Formula & Space group & System & Functional & Remark & Defect formation energy [eV] \\
\hline
ScIn3GaN5 & R3m & neutral In vacancy (site 2 of 3), 30-atom cell, from the pure elements & PET-OMat-S (machine-learned potential) & - & 6.0 \\
monoclinic intermetallic LaAg$_{6}$Al$_{6}$ & C2/m & $\mathrm{Al_{Ag}}$ (q = 0) defect (site 1 of 3), vs. pure elements, 26 atoms/cell & r2SCAN+SOC & doubtful: it includes the strain energy of another functional's geometry & 0.1 \\